Simulation summary

r²SCAN+U run on CrTcF6 (R-3) finished: theoretical electronic band gap = 0.0 eV
r²SCAN run on La2SnOS4 (Pbam) finished: atomic volume = 21 Å3/atom
r²SCAN run on Y2RuZn3 (P21/m) finished: net magnetization = 0.0 μ_B/atom
r²SCAN run on BaAu4Ga4 (I422) finished: formation enthalpy = -0.4 eV per atom
PBE run on CoSO4·H2O (C2/c) finished: mass density = 3.11 g/cm³, decomposition energy (negative if stable) = -13 meV/atom, E_coh = 4.25 eV per atom [experimental value: density = 3.075 g/cm³ (298 K)]
r²SCAN run on CeRu3Si2 (Cccm) (remark: the magnetic order is undecided) finished: net magnetization = 0.1 μ_B/atom
PBE run on Cs2LiSbS4 (Fddd) finished: mass density = 3.12 g/cm³, E_coh = 3.14 eV per atom
r²SCAN+U+rVV10 run on FeTiF8 (C2/m) finished: mass density = 3.46 g/cm³, decomposition energy (negative if stable) = 30 meV/atom
r²SCAN run on NbMo3O11 (Cm) finished: net magnetization = 0.0 μ_B/atom
r²SCAN+rVV10 run on Ag3Cd2Fe3S8 (Cc) finished: largest site-resolved magnetic moment = 3.50 μ_B, μ_0M_s = 0.17 T, lowest energy among non-FM spin configurations, referenced to FM = -278 meV per magnetic atom
r²SCAN run on Ta7W9Mo2 (P-3m1) finished: modulus of elasticity in shear = 108 GPa, Young's modulus = 286 GPa
PBE run on Rb4SiS4 (P-421c) finished: atomic volume = 34 Å3/atom